| crystal | symmetry | system | functional | remark | result |
|---|---|---|---|---|---|
| Sc2NiPtPd2ZnCd | #24 | - | MACE-MPA-0 (machine-learned potential) | - | bulk modulus 120 GPa |
| VGeO4 | #82 | - | HSE06 | - | calculated highest occupied to lowest unoccupied eigenvalue gap 2.790 eV; maximum atom-resolved spin moment 0.805 μ_B |
| Nb2CuSi2 (010) surface | #71 | 12.9 Å film | HSE06 | - | DOS within ~0.2 eV of EF 0.428 states/eV per atom |
| Fe3GaSi2 | #191 | - | PBEsol | - | single-crystal elastic constant C13 90.29 GPa; single-crystal elastic constant C33 310.1 GPa; single-crystal elastic constant C44 93.66 GPa; maximum atom-resolved spin moment 1.435 μ_B; Voigt-Reuss-Hill Poisson ratio ν_VRH 0.256 |
| Ba5CaO6 | #12 | - | HSE06 | doubtful: two programs disagree under PBEsol | formation energy per atom -2.63 eV per atom |
| Fe2CoAl | F-43m | (110) surface, 6.0 Å film | r2SCAN | - | DOS within ~0.2 eV of EF 0.651 states/eV per atom; spin polarization near the Fermi level -40.44 %; maximum atom-resolved spin moment 2.942 μ_B |
| Y6In5Ga | Cmmm | (100) surface, 7.8 Å film | PET-OMat-S (machine-learned potential) | - | surface energy per unit area 0.85 J/m² |
| MnAuCuAl (110) surface | #216 | 8.6 Å film | PBEsol | doubtful | spin polarization near the Fermi level -17.13 % |
| Ag5Cu4 (10-10) surface | #157 | 16.5 Å film | HSE06 | - | DOS within ~0.2 eV of EF 0.215 states/eV per atom |
| BaAg3Sb2 | #2 | neutral vacant Sb site (5-fold site), 24-atom cell, from the pure elements | PBEsol | - | formation enthalpy 1.32 eV |
| Ba3SrLa4N4Se4 | #1 | - | r2SCAN | - | ρ 4.988 g/cm³; avg. NN distance rNN 2.620 Å; lattice parameter a 6.495 Å; length of lattice vector b 6.786 Å; c lattice constant 10.78 Å; mean shortest distance from Ba to any other atom 2.830 Å |
| La2AlSi | P21/m | (010) surface, 12.2 Å film | HISS | - | WF 2.96 eV |
| Sc4AuGa3 | P4/mmm | Li substituting for Au, 1 in 4 | HSE06 | - | energy of substitution 1.15 eV |
| Cr2Mn | P-3m1 | - | HISS | - | calculated band gap Eg 0.00 eV |
| Cd2TaN3 | #12 | - | vdW-DF-C09 | - | calculated band gap Eg 1.13 eV |
| Zn4SSeTe2 | I-42m | - | LDA | - | formation energy per atom -0.41 eV per atom |